Computed values

* clean (10-10) surface of ruthenium, reaction aniline → NHPh* + H* (by N-H scission), 0.92 nm² cell, gas at 10 Pa: transition-state theory on rev-vdW-DF2//r²SCAN+rVV10 (remark: this method missed its lab check on sticking probabilities; its electronic state is in doubt; r2SCAN+rVV10's magnetism here may be an artefact; with estimated vibrations) log10 of the net rate per site in s⁻¹ at 150 °C, ignoring competing reactions 4.0, log10 of the net rate per site in s⁻¹ at 250 °C, ignoring competing reactions 4.4, log10 of the net rate per site in s⁻¹ at 350 °C, ignoring competing reactions 4.3, log10 of the net rate per site in s⁻¹ at 450 °C, ignoring competing reactions 4.3
* amorphous HfO2 with 6.7 OH per nm², reaction SiMe3(NEt2) → SiMe3* + NEt2* (SiMe3(NEt2) = (diethylamino)trimethylsilane), 1.19 nm² cell, gas at 10 Pa: transition-state theory on HSE06-D3(BJ)//r²SCAN+rVV10 (remark: r2SCAN+rVV10 missed its lab check on sticking probabilities; a product has no bond to the surface, and might desorb; one patch of a glass that a learned potential made; the product can fall back, so it assumes a further step that takes 1 s; with estimated vibrations) log10 of the net rate per site in s⁻¹ at 150 °C, ignoring competing reactions -10.4, log10 of the net rate per site in s⁻¹ at 250 °C, ignoring competing reactions -10.9, log10 of the net rate per site in s⁻¹ at 350 °C, ignoring competing reactions -11.9, log10 of the net rate per site in s⁻¹ at 450 °C, ignoring competing reactions -12.7
* clean (110) surface of tungsten, reaction Hf(NMe2)4 → C8H23HfN4* + H* (by C-H scission; Hf(NMe2)4 = tetrakis(dimethylamido)hafnium) at a full inhibitor layer of 1,2,4-triazole (bound by triazole → C2H3N3*; 2.7 per nm²), 1.48 nm² cell, gas at 10 Pa: transition-state theory on rev-vdW-DF2//r²SCAN+rVV10 (remark: not checked against measurements; assumes that the H is carried off; with estimated vibrations) log10 of the net rate per site in s⁻¹ at 150 °C, ignoring competing reactions 4.1, log10 of the net rate per site in s⁻¹ at 250 °C, ignoring competing reactions 2.7, log10 of the net rate per site in s⁻¹ at 350 °C, ignoring competing reactions 1.2
* low-cristobalite SiO2(101) carrying 4.9 surface-bound Cl per nm², reaction Cl* + SiMe3(NMe2) → NMe2* + SiMe3Cl (SiMe3(NMe2) = (dimethylamino)trimethylsilane), 1.63 nm² cell, gas at 10 Pa: transition-state theory on optB88-vdW//r²SCAN+rVV10 (remark: r2SCAN+rVV10 missed its lab check on sticking probabilities) log10 of the net rate per site in s⁻¹ at 150 °C, ignoring competing reactions -17.3, log10 of the net rate per site in s⁻¹ at 250 °C, ignoring competing reactions -14.7, log10 of the net rate per site in s⁻¹ at 350 °C, ignoring competing reactions -12.8, log10 of the net rate per site in s⁻¹ at 450 °C, ignoring competing reactions -11.5
* amorphous Al2O3 with 7.2 OH per nm², reaction O-H* + MoO2Cl2 → O-MoO2Cl* + HCl at a full inhibitor layer of iodoethane (bound by EtI + H* → C2H5* + HI; 4.5 per nm²), 1.11 nm² cell, gas at 10 Pa: transition-state theory on optB88-vdW//r²SCAN+rVV10 (remark: not checked against measurements; a higher saddle may lie on the way; an unconfirmed saddle; one patch of a glass that a learned potential made; the separated products may be too high; the slab has a lower form; with estimated vibrations) log10 of the net rate per site in s⁻¹ at 250 °C, ignoring competing reactions 4.0, log10 of the net rate per site in s⁻¹ at 400 °C, ignoring competing reactions 3.1, log10 of the net rate per site in s⁻¹ at 550 °C, ignoring competing reactions 2.5
* amorphous Si3N4 with 4.3 NH2 and 4.3 NH per nm², reaction Mo(CO)6 → Mo(CO)5* + CO at a full inhibitor layer of butanoic acid (bound by nPrCOOH + NH2* → C4H7O2* + NH3; 4.3 per nm²), less one molecule per cell,, 1.16 nm² cell, gas at 10 Pa: transition-state theory on ωB97M-V//r²SCAN+rVV10 (remark: not checked against measurements; an unconfirmed saddle; its edge-sharing tetrahedra may be unusually reactive; one patch of a glass that a learned potential made; the separated products may be too high; the slab has a lower form; with estimated vibrations) log10 of the net rate per site in s⁻¹ at 150 °C, ignoring competing reactions -12.6, log10 of the net rate per site in s⁻¹ at 250 °C, ignoring competing reactions -10.3, log10 of the net rate per site in s⁻¹ at 350 °C, ignoring competing reactions -8.7
* bare Mo(110), reaction MoCl5 → MoCl4* + Cl* at a full inhibitor layer of 1-hexyne (bound by BuCCH → C6H9* + ½ H2; 5.9 per nm²), less one molecule per cell,, 1.54 nm² cell, gas at 10 Pa: transition-state theory on r²SCAN+rVV10 (remark: not checked against measurements; from a constrained structure, not a true saddle; other bonds change too; the adsorbed precursor is ionized, so this holds only at about one per cell; the inhibitors move aside, over an unknown barrier; the product can fall back, so it assumes a further step that takes 1 s; the rate leaves out the wait in a deeper state, so may be far too fast; the top may be a constrained point on the way into the layer; with estimated vibrations) log10 of the net rate per site in s⁻¹ at 250 °C, ignoring competing reactions 4.1, log10 of the net rate per site in s⁻¹ at 400 °C, ignoring competing reactions 1.2, log10 of the net rate per site in s⁻¹ at 550 °C, ignoring competing reactions -1.6
* TiN(111) terminated by a full O overlayer where the next N plane would sit, with one H per three O, reaction O-H* + HfCpCl3 → O-Hf(C5H5)Cl2* + HCl (HfCpCl3 = trichloro(cyclopentadienyl)hafnium), 0.93 nm² cell, gas at 10 Pa: transition-state theory on rev-vdW-DF2//r²SCAN+rVV10 (remark: this method missed its lab check on sticking probabilities; a lower path may exist; other bonds change too) log10 of the net rate per site in s⁻¹ at 150 °C, ignoring competing reactions -2.2, log10 of the net rate per site in s⁻¹ at 250 °C, ignoring competing reactions -2.2, log10 of the net rate per site in s⁻¹ at 350 °C, ignoring competing reactions -2.2, log10 of the net rate per site in s⁻¹ at 450 °C, ignoring competing reactions -2.1
* clean (111) surface of copper, reaction [C6H5S]* + Ru(tmm)(CO)3 → [C6H5S]Ru(tmm)(CO)2* + CO (Ru(tmm)(CO)3 = tricarbonyl(trimethylenemethane)ruthenium) at a full inhibitor layer of benzenethiol (bound by PhSH → C6H5S* + ½ H2; 5.4 per nm²), less one molecule per cell,, 1.48 nm² cell, gas at 10 Pa: transition-state theory on r²SCAN+rVV10 (remark: not checked against measurements; a lower path may exist; from a constrained structure, not a true saddle; the final products' energy is unknown; with estimated vibrations) log10 of the net rate per site in s⁻¹ at 150 °C, ignoring competing reactions -49.6, log10 of the net rate per site in s⁻¹ at 250 °C, ignoring competing reactions -40.3, log10 of the net rate per site in s⁻¹ at 350 °C, ignoring competing reactions -33.9